Simulation summary

At the PBEsol level, GaAl2BAs4 in Pm, no. 6 shows a lowest optical phonon at the zone centre (negative if imaginary) of 75.67 cm⁻¹.
At the SevenNet-0 (machine-learned potential) level, YAl2ScO6 in P1, no. 1 shows a lowest optical phonon at the zone centre (negative if imaginary) of 93.45 cm⁻¹.
At the HSE06 level, Cu2InGaS4 in I-4, no. 82 shows a lowest optical phonon at the zone centre (negative if imaginary) of 74.51 cm⁻¹.
At the SevenNet-l3i5 (machine-learned potential) level, ZrPtZn in Cmcm shows a lowest optical phonon at the zone centre (negative if imaginary) of 54.70 cm⁻¹.